Task: estimate the r²SCAN result for BaSiO3 (R-3m) (+1.2% biaxial strain in the (11-20) plane).
Answer: lattice constant c 20.21 Å, density 5.879 g/cm³, mean distance to the nearest neighbour 2.012 Å, shortest distance from Si to its first shell of neighbours 1.796 Å, longest distance from Si to its first shell of neighbours 1.894 Å and strain normal to the (11-20) plane -0.600 %
Measurements on unstrained BaSiO3 (monoclinic) find a density of 4.4 g/cm³.

Task: estimate the r²SCAN result for PtNi₄ (I4/m, No. 87) (-4.5% uniaxial strain along [110]).
Answer: lattice constant c 3.683 Å, density 12.46 g/cm³, mean distance to the nearest neighbour 2.435 Å, shortest distance from Pt to its first shell of neighbours 2.493 Å, longest distance from Pt to its first shell of neighbours 2.587 Å and mean transverse strain 1.699 %